First-principles data

Be1 Se1 Te2 Zn2 (No. 156) was studied in DFT (r2SCAN), where its hole effective mass (harmonic mean over directions) equals 0.279 m₀.